When monolayer SiS (SnS type) (second-lowest form kept from a search in a 2×2 cell, on the polar form's lattice, space group Pc) is calculated with r²SCAN+rVV10 (remark: not checked against measurements; only roughly relaxed, and may have returned to the polar or another known form), the magnitude of ΔV across it is 0.17 V and the vertical distance between the topmost and bottommost atoms is 3.09 Å.